Simulation summary

crystal; space group; case; method; remark; result
4H-SiC; P6_3mc; S-on-C substitution paired with a vanadium-on-Si substitution, 4H polytype, charge +2, spin 1/2, on the quasi-cubic site of C and the quasi-cubic site of Si, about Cs symmetry; PBEsol on HSE06 geometries; -; "combined contribution of all carbon atoms to the net spin magnetisation 0.07 electrons; combined contribution of all sulfur atoms to the net spin magnetisation 0.01 electrons; combined contribution of all silicon atoms to the net spin magnetisation 0.09 electrons; combined contribution of all vanadium atoms to the net spin magnetisation 0.83 electrons"
β-Ga2O3; C2/m; nearest-neighbor C(O)–Sn(Ga) pair, charge 0, spin 1/2, on the Ga site with 6 O at a mean 2.00 Å and the O site with 3 Ga at a mean 1.87 Å, about Cs symmetry; HSE06; this charge is never the stable one; "combined contribution of all carbon atoms to the net spin magnetisation 0.82 electrons; combined contribution of all gallium atoms to the net spin magnetisation 0.02 electrons; combined contribution of all oxygen atoms to the net spin magnetisation 0.15 electrons; combined contribution of all tin atoms to the net spin magnetisation 0.01 electrons"